* thermal ALD of Rh on Rh(111) from Rh(hfac)(CO)2, then Al(CH3)3, doses: 10 Pa for 2 s then 100 Pa for 10 s, with 5 s purges, hfac: hexafluoroacetylacetonate: a mean-field microkinetic model on RPBE//rev-vdW-DF2 (worse than guessing on published processes) (remark: this model missed its lab check; the model has no sink for the precursor's carbon, so any that stays limits growth; saturation is unsure, as dense layers rebuild the surface; no growth of Rh, with solid RhAl favoured; that may be false, as this functional puts deposition too far uphill; the co-reactant alone keeps depositing its own metal) net Rh growth per cycle (400 °C) 0.00 atoms/nm²